Calculated properties

Crystal; Symmetry; Method; Stiffness matrix element C33 [GPa]; Stiffness matrix element C44 [GPa]; Hill-averaged Poisson ratio; Polycrystalline P-wave velocity [km/s]; Shear sound speed (polycrystalline) [km/s]; Debye temperature (elastic) [K]
scandium zirconium titanium antimonide ScZrTi2Sb2; I4mm, #107; PBEsol; 202.3; 58.36; 0.287; 5.357; 2.930; 357.9
CsKYInCl6; R3, #146; PBEsol; 16.55; 4.71; 0.377; 2.748; 1.220; 127.6